r2SCAN+D3(BJ) gives AgNCO [Cmcm] (-0.8% equibiaxial strain in (010)) a longest distance from N to its first shell of neighbours of 1.230 Å.
DFT-r2SCAN predicts that AlGaB₂N₄ [Cm] (-0.8% equibiaxial strain in (100)) has a longest distance from N to its first shell of neighbours of 1.898 Å and a strain normal to the (100) plane of 0.369 %.
DFT-r2SCAN predicts that AlBN₂ [Pmn2₁] (+1% equibiaxial strain in (100)) has a longest distance from N to its first shell of neighbours of 1.887 Å and a strain normal to the (100) plane of -0.468 %.
DFT-r2SCAN predicts that wurtzite-derived Zn₂PN₃ (+1% equibiaxial strain in (010)) has a longest distance from N to its first shell of neighbours of 1.735 Å and a strain normal to the (010) plane of -0.725 %.
DFT-r2SCAN gives GaMg₂PN₄ [Pmn2₁] (-0.8% equibiaxial strain in (001)) a longest distance from N to its first shell of neighbours of 1.673 Å and a strain normal to the (001) plane of 0.461 %.
DFT-PBEsol predicts that AlSc₂N₃ [Immm] (at 5 GPa) has a longest distance from N to its first shell of neighbours of 2.219 Å and a change in volume of -2.131 %.
DFT-r2SCAN gives FeN₄ [P-1] (-3% equibiaxial strain in (001)) a longest distance from N to its first shell of neighbours of 1.478 Å and a strain normal to the (001) plane of 1.688 %.
DFT-r2SCAN gives YScAl2N4 [C2/m] (-1.2% biaxial strain in the (010) plane) a longest distance from N to its first shell of neighbours of 2.341 Å and a strain normal to the (010) plane of 0.656 %.
DFT-r2SCAN gives Sc3AlN4 [C2/m] (+1.5% biaxial strain in the (001) plane) a longest distance from N to its first shell of neighbours of 2.287 Å and a strain normal to the (001) plane of -0.893 %.
DFT-r2SCAN predicts that In2Al2N3As [Cmm2] has a longest distance from N to its first shell of neighbours of 2.215 Å.
DFT-r2SCAN gives Ba₂N₂H [C2/c] (+2% equibiaxial strain in (001)) a longest distance from N to its first shell of neighbours of 1.280 Å and a strain normal to the (001) plane of -1.555 %.
DFT-r2SCAN gives SnGe₂N₄ [Imma] (+1.5% equibiaxial strain in (010)) a longest distance from N to its first shell of neighbours of 2.160 Å and a strain normal to the (010) plane of -0.632 %.
DFT-HSE06 predicts that In₂ScGaN₄ [Cm] (+2% equibiaxial strain in (100)) has a longest distance from N to its first shell of neighbours of 2.449 Å and a strain normal to the (100) plane of -0.948 %.
DFT-r2SCAN predicts that GaAlSc₂N₄ [C2/m] (+1.2% equibiaxial strain in (001)) has a longest distance from N to its first shell of neighbours of 2.238 Å and a strain normal to the (001) plane of -0.981 %.
DFT-r2SCAN predicts that ordered In₀.₂₅Al₀.₇₅N [Pm] (+1% equibiaxial strain in (010)) has a longest distance from N to its first shell of neighbours of 2.171 Å and a strain normal to the (010) plane of -0.611 %.
r2SCAN+D3(BJ) predicts that CuC₄N₂H₄Cl₂ [C2/m] (at 3 GPa) has a longest distance from N to its first shell of neighbours of 1.333 Å and a change in volume of -9.083 %.
DFT-r2SCAN predicts that AlY₂N₃ [Immm] (+0.8% equibiaxial strain in (010)) has a longest distance from N to its first shell of neighbours of 2.468 Å and a strain normal to the (010) plane of -0.601 %.
DFT-r2SCAN predicts that AlB₂N₃ [Imm2] (-1% equibiaxial strain in (010)) has a longest distance from N to its first shell of neighbours of 1.622 Å and a strain normal to the (010) plane of 0.428 %.
DFT-HSE06 predicts that Al₂GaInN₄ [C2/m] (at 12 GPa) has a longest distance from N to its first shell of neighbours of 2.201 Å and a change in volume of -4.417 %.
DFT-r2SCAN gives Ga₂InScN₄ [P2/m] (uniaxial strain ε = +1% along [001]) a longest distance from N to its first shell of neighbours of 2.293 Å and a mean transverse strain of -0.269 %.
DFT-r2SCAN gives In₅NP₃As [Imm2] (uniaxial strain ε = -2% along [100]) a longest distance from N to its first shell of neighbours of 2.285 Å and a mean transverse strain of 0.605 %.
DFT-r2SCAN predicts that cristobalite-type PNO [I2₁2₁2₁] has a longest distance from N to its first shell of neighbours of 1.558 Å.
HSE06+D3 predicts that CBrN [Pmmn] (at 6 GPa) has a longest distance from N to its first shell of neighbours of 1.155 Å and a change in volume of -29.63 %.
DFT-r2SCAN predicts that Sc2InAlN4 [Pm] (+2% uniaxial strain along [010]) has a longest distance from N to its first shell of neighbours of 2.210 Å and a mean transverse strain of -0.878 %.
DFT-r2SCAN predicts that ZrHfY₄N₆ [C2/m] (-2.4% equibiaxial strain in (001)) has a longest distance from N to its first shell of neighbours of 2.446 Å and a strain normal to the (001) plane of 1.306 %.
DFT-r2SCAN gives Al₄NAs₃ [Amm2] (+1.5% equibiaxial strain in (001)) a longest distance from N to its first shell of neighbours of 2.202 Å and a strain normal to the (001) plane of -1.665 %.
DFT-r2SCAN predicts that gamma-TaNO (+2.4% equibiaxial strain in (100)) has a longest distance from N to its first shell of neighbours of 2.279 Å and a strain normal to the (100) plane of -2.391 %.
DFT-r2SCAN predicts that HfMoZrCN2 [Cmcm] (at 4 GPa) has a longest distance from N to its first shell of neighbours of 2.327 Å and a change in volume of -1.416 %.